Calculated properties

[r²SCAN+rVV10] (1 1 -3)-oriented LiSbBr4 surface (P2/m, #10): surface energy γ = 0.17 J/m²
[r²SCAN+rVV10] (4 1 1)-oriented B3AsP2 surface (Imm2, #44): surface energy γ = 2.15 J/m²
[r2SCAN] (10-10)-oriented NbWFe4 surface (P63mc, #186): surface energy γ = 2.79 J/m²
[r2SCAN] (1 0 1)-oriented LiZnAsSe4 surface (I-4, #82) (remark: may be polar): surface energy γ = 0.29 J/m²
[r2SCAN] TaFe2 (Fd-3m), (331) surface: surface energy γ = 3.03 J/m²
[r2SCAN] (1 0 2)-oriented Be2GaAl5Si2N10 surface (P21, #4): surface energy γ = 2.06 J/m²
[r2SCAN] Fe3Si (triiron silicide) (Pm-3n, #223), (2 1 0) surface: surface energy γ = 2.22 J/m²
[r2SCAN] Ba2Sr2MnFeTaWO12 (P-4), (112) surface: surface energy γ = 1.07 J/m²
[r²SCAN+rVV10] LiH (F-43m), (331) surface (remark: may be polar): surface energy γ = 0.82 J/m²
[r²SCAN+rVV10] AgSbSe (Pbca), (001) surface: surface energy γ = 0.25 J/m²
[r²SCAN+U] (0 1 1)-oriented NiRuSbO6 surface (Cmmm, #65): surface energy γ = 1.28 J/m²
[r2SCAN] (11-23)-oriented ZrNb2MnFe4 surface (R3m, #160): surface energy γ = 2.52 J/m²
[r2SCAN] FeNi2 (Cmcm), (311) surface: surface energy γ = 2.29 J/m²
[r2SCAN] (10-10)-oriented TiVAs2 surface (P-3m1, #164): surface energy γ = 1.37 J/m²
[r²SCAN+rVV10] (1 0 2)-oriented Ga2SnTe surface (I-42d, #122): surface energy γ = 0.65 J/m²
[r2SCAN] VO (vanadium(II) oxide) (R-3m, #166), (2 0 1) surface: surface energy γ = 1.65 J/m²
[r2SCAN] (2 1 0)-oriented Ba2LaPaO6 surface (Fm-3m, #225): surface energy γ = 0.74 J/m²
[r²SCAN+U] (01-12)-oriented SrYMnFeO6 surface (R3, #146) (remark: may be polar): surface energy γ = 1.37 J/m²
[r2SCAN] (11-20)-oriented Zr3Ta3Si2B surface (P-62m, #189): surface energy γ = 2.43 J/m²
[r²SCAN+rVV10] GaSn2Sb (P3m1), (11-20) surface: surface energy γ = 0.61 J/m²
[r2SCAN] (0 1 0)-oriented Cs3SiTe3 surface (C2/m, #12): surface energy γ = 0.20 J/m²
[r2SCAN] (1 0 0)-oriented Fe3Ni24Ge5 surface (Pm-3m, #221): surface energy γ = 2.28 J/m²
[r²SCAN+rVV10] (11-24)-oriented BaAgAs surface (P63/mmc, #194): surface energy γ = 0.83 J/m²
[r²SCAN+rVV10] SiO2 (silicon(IV) oxide) (I-43m, #217), (1 0 0) surface (remark: may be polar): surface energy γ = 1.89 J/m² [measured: SiO2 (phase not stated): mean surface energy = 0.3 J/m²]